Computed values

Within MACE-MPA-0+D3(BJ) (machine-learned potential), SnBi2ZrO6 (R3) is found to have an elastic stiffness coefficient c44 of 15.07 GPa, a VRH Poisson's ratio of 0.425, a polycrystalline longitudinal sound velocity of 3.340 km s⁻¹, a transverse wave speed cT in a polycrystalline solid of 1.207 km s⁻¹ and an elastic Debye temperature θD of 163.5 K.

CsCuF6 (R-3) (at the lattice parameters of CsAuF6) was studied in RS-DDH, where its theoretical energy band gap equals 5.07 eV.

Within rev-vdW-DF2, Ga2SeS (P21/m) is found to have an electron effective mass m* of 0.14 mₑ.

Within PBEsol, CuZnScSe3 (Cm) is found to have a ΔHf of -0.81 eV atom⁻¹.